triclinic PtScF6 (P-1)
functional: HSE
calculated electronic band gap: 3.19 eV